Calculated properties

r2SCAN+D3(BJ)-ATM run on CsRbLi2Mg2O4 (Cm) (remark: doubtful: it includes the strain energy of another functional's geometry) finished: alloy formation enthalpy from the C2/m parent compounds CsLiMgO2 and RbLiMgO2 = 4.619 meV atom⁻¹